vdW-DF-C09 run on ordered In₀.₆Ga₀.₄N in Cm finished: formation energy from the elements = -0.4 eV/atom
LDA run on In2Sb2Se3Te3 in Cm, sheet, 1 layer (remark: doubtful) finished: electronic DOS in a window of about ±0.2 eV centered on the Fermi energy = 0.066 states/eV per atom